According to rev-vdW-DF2, monoclinic InGa$_5$Te$_3$Se$_3$ (Cm) (at 1.5 GPa) has a volume per atom of 27.0 Å³ per atom.

According to GGA-PBEsol, Ru6PtPd (Fm-3m) has a volume per atom of 13.6 Å³ per atom.

According to r²SCAN, cubic PtTi (P2$_1$3) (on the lattice of PtAl) has a bulk modulus of 292 GPa.

According to DFT-LDA, triclinic Te$_2$O$_3$F$_2$ (P-1) has a theoretical minimum direct energy gap of 3.446 eV.

According to HISS, trigonal Ni$_2$Mn (P-3m1) (remark: not the ground state) has a theoretical energy gap of 0.00 eV.

According to r²SCAN, hcp Cu has a bulk modulus of 161 GPa. Experiment gives Cu (Fm-3m) a bulk modulus of 137 GPa (300 K).

At the optB88-vdW level, monoclinic Ta$_4$Co$_3$Ir$_3$Al$_6$ (C2) shows a mean density of states in a window of roughly ±0.4 eV centred on E$_F$ of 0.824 states/eV per atom, a spin polarization ratio near the Fermi energy of -5.30 % and a max. atomic spin moment m$_s$ of 0.774 μB.

At the PBEsol+SOC level, cubic Cu$_3$In (Fm-3m) shows a volume per atom of 13.6 Å³ per atom.

At the EV93 level, monoclinic Ti$_3$Co$_2$PtSi$_3$ (Cm) (+3% uniaxial strain along [001]) shows a mean density of states in a window of roughly ±0.2 eV centred on E$_F$ of 0.709 states/eV per atom.

At the WC level, cubic MnRhCoSi (F-43m) (-2% biaxial strain in the (001) plane) shows a net magnetic moment μ of 1.23 μB per atom.

At the GGA-PBEsol level, tetragonal Ba$_2$Al$_2$O$_5$ (P4/mmm) shows a CBM effective mass of 0.65 mₑ.

According to r²SCAN, VRh8 (I4/mmm) (at 3 GPa) has a theoretical energy gap of 0.00 eV.

According to GGA-PBEsol, cubic Mo$_4$CoRh (F-43m) has a volume per atom of 15.1 Å³ per atom.

At the EAM (force field) level, hexagonal Pt$_5$Ag (P-62m) shows a lowest optical phonon frequency at Γ (imaginary shown as negative) of 67.60 cm⁻¹.

According to GGA-PBEsol, CaRhFeGe2 (I-4m2) has a volume per atom of 16.9 Å³ per atom.

At the DFT-LDA level, triclinic C$_{11}$H$_{12}$FIN$_4$O$_3$ (P1) (at 0.5 GPa) shows a reciprocal of the direction-averaged inverse hole effective mass of 2.208 mₑ.

At the HSE06+BSE level, cubic RbBaP (F-43m) shows a lowest direct exciton binding energy of 0.370 eV.

At the LAK level, tetragonal YGe$_2$TaO$_8$ (I-4m2) (+4.5% uniaxial strain along [001], other dimensions held) shows a reciprocal of the direction-averaged inverse hole effective mass of 5.192 mₑ, an elastic strain energy of 29.74 meV/atom and a longitudinal stress in uniaxial tension (+) or compression (−) of 17.40 GPa.

According to r²SCAN, YSc2Al2N5 (R3m) has a reciprocal of the direction-averaged inverse hole effective mass of 0.426 mₑ.

At the SG4 level, V2Cu (Fmmm) shows an isotropic aggregate V$_S$ of 2.803 km/s and a Debye temperature (elastic) of 405.1 K.

At the HSE level, tetragonal HfAuSi$_2$ (P4/nmm) shows an enthalpy of formation of -0.33 eV/atom.

According to rVV10, cubic FeIn$_4$ (Im-3m) (spins 120° spiral) (remark: doubtful) has an energy relative to the FM-initialized state of 153.9 meV per Fe atom.

According to vdW-DF-cx, orthorhombic PSF$_3$ (Pmn2$_1$) (at 8 GPa) has a CBM effective mass of 1.16 mₑ.

At the PET-MAD-S 1.6 (machine-learned potential) level, BaCrO4 (I41/a) (-1% uniaxial strain along [100]) shows an elastic strain energy of 0.185 meV/atom and a longitudinal stress in uniaxial tension (+) or compression (−) of -0.354 GPa.